Task: estimate the PET-OMAD-S (machine-learned potential) result for the (100) surface plane of NaAlGe (space group #129) (6.2-Å-thick slab).
Answer: surface energy σ 0.7 J/m²

Task: estimate the PET-OMat-S+D3(BJ) (machine-learned potential) result for a nanosheet of 14H-cadmium diiodide (space group #156) (1-layer).
Answer: cleavage energy Ecl 0.2 J/m²

Task: estimate the DFT (LDA) result for the (11-20) surface plane of Ti2NCl (space group #187) (6.0-Å-thick slab).
Answer: calculated band gap 0.0 eV

Q: What does LAK give for Li2TaNbO6 (space group #5) (remark: doubtful: it includes the strain energy of another functional's geometry)?
A: The ΔHf is -2.8 eV per atom.